Calculated properties

TiPtSe<sub>4</sub> in #11
functional: rev-vdW-DF2
formation energy: -0.73 eV atom⁻¹